Simulation summary

Q: What does r2SCAN with semicore states give for an O atom (bonded to 2 In and 1 Ga at 1.81 to 2.23 Å) in InGaZnO$_{4}$ (amorphous, low density, 5.53 g/cm³) (quenched, defect-free, sample ID 5) (remark: such values missed their lab check; a learned potential made the glass)?
A: The ¹⁷O QCC (C_Q) is 5.40 MHz.

Task: estimate the r2SCAN+rVV10 result for zinc blende ZnO with uncompensated vacancies on 6.25% of the O sites (Zn$_{48}$O$_{45}$ supercell, zero stress).
Answer: effective coordination number of Zn 3.7, mean bond length around Zn 1.966 Å, effective coordination number of O 4.0 and mean bond length around O 1.965 Å

Q: What does PBEsol with spin–orbit coupling + Boltzmann transport give for fcc Ir(100) with a flat, clean surface (primitive surface cell) (remark: the same calculation in r2SCAN missed its lab check)?
A: The non-specularity 1 − p of electron scattering (0 if specular) is 0.275, the (ρ$_{film}$ − ρ$_{0}$)·t/2 for a thick film with two identical surfaces is 2.12 μΩ cm nm, the pre-relaxation diffuseness 1 - p of electron scattering (0 if perfectly specular) is 0.274 and the (ρ − ρ$_{bulk}$)·d per surface of a thick film in the fully diffuse limit is 7.69 μΩ cm nm.

Task: estimate the r2SCAN+rVV10 result for polar orthorhombic (Pca21) Hf0.5Zr0.5O2 with Ca on 6.25% of the cation sites and compensating vacancies on 3.12% of the O sites ((001) film at 0% biaxial strain, one quasi-random Hf15Zr15Ca2O62 cell).
Answer: effective coordination number of Ca 5.9, mean bond length around Ca 2.308 Å, effective coordination number of Hf 6.6, mean bond length around Hf 2.125 Å, effective coordination number of Zr 6.5 and mean bond length around Zr 2.139 Å

Q: What does ωB97M-V/SMD//B3LYP-D4 with no outer waters give for aqueous-phase [Cr(C$_{3}$H$_{4}$N$_{2}$)(OH)(H$_{2}$O)$_{4}$]2+ (octahedral, quartet, ligand bound by 1 ring N, protonated at ring N; ligand, in any protonation state: imidazole)?
A: The E$_{HOMO}$ is -9.517 eV, the lowest unoccupied molecular orbital (LUMO) energy (state may be diffuse) is 0.337 eV, the continuum solvation free energy ΔG$_{solv}$ is -864.6 kJ mol⁻¹ and the dipole moment relative to the centre of mass is 6.33 D.

Task: estimate the optB88-vdW//r2SCAN+rVV10 result for an inhibitor layer of (diethylamino)trimethylsilane (bound by SiMe3(NEt2) + H* → SiC3H9* + C4H11N) on a-HfO$_{2}$ slab with 6.7 surface OH per nm² (lateral cell area: 1.19 nm²) (remark: r2SCAN+rVV10 missed its lab check on layers' densities and losses; one patch of a glass that a learned potential made).
Answer: maximum coverage before sites run out or added molecules gain over 0.5 eV less than the first 3.3 molecules per nm²

Q: What does DFT-r2SCAN give for F on O's site in amorphous In-Ga-Zn oxide (In:Ga:Zn = 2:1:2) (at an O site originally bonded to Zn at 1.88 Å, Ga at 2.07 Å, In at 2.16 Å, In at 2.34 Å) (remark: a learned potential made the glass; not checked against measurements; one site in one model)?
A: The reaction energy ΔE for V_O (charge 0) + ½F$_{2}$ → filled site (charge +1) with E$_{F}$ at the conduction band minimum (negative if favourable) is -5.14 eV and the reaction energy ΔE for V_O (charge +2) + ½F$_{2}$ → filled site (charge +1) with E$_{F}$ at the conduction band minimum (negative if favourable) is -4.27 eV.

Task: estimate the DFT-r2SCAN result for rock salt ZnO with Mg on 75% of the cation sites (stress-free, one quasi-random Mg36Zn12O48 cell) (remark: not checked against measurements).
Answer: unit-cell parameter a 4.221 Å